Simulation summary

## α-cristobalite SiO2(101) with 4.9 single silanols per nm², band of the bend of CH bonded to two C and Ru (the 2nd highest in wavenumber of 5 such; one mode per cell) at the reacting site after the step O-H* + RuCp2 → O-Ru(C5H5)* + CpH, 1.6 nm² cell
rev-vdW-DF2 results
remark: not checked against measurements; the product may have lower forms
out-of-plane IR intensity per cell: 0.0 km/mol